Computed values

We ran PBE+D3(BJ) on a neutral Al vacancy in a sheet of Al2H8Mg (simulation box of 44 atoms) (remark: doubtful) and found that its electron affinity (EA) is 4.46 eV.
When a (10-10) slab of AlCu2InO4 [P-3m1, trigonal] (10.6-Å-thick slab) is calculated with r2SCAN+rVV10, the electron affinity (EA) is 4.27 eV.